DFT results

According to r²SCAN molecular dynamics, one impact of a neutral 25 eV Kr atom on Cl-terminated Si(100)-(2×1) (one Cl per dimer atom) (vertical incidence, aimed 0.1 Å from the highest Si, line passing 0.75 Å from an Cl at z = +1.9 Å and 0.10 Å from an Si at z = 0 (z up from the top), slab 0 K) (remark: not checked against measurements; one trajectory, not a mean) has a Kr kinetic energy after reflection of 1.15 eV, an energy ratio E_1/E_0 of the scattered Kr projectile of 4.6 %, a θ_f (scattered Kr, from normal) of 15 deg and an angle through which the reflected Kr projectile is deflected from its original direction of 165 deg.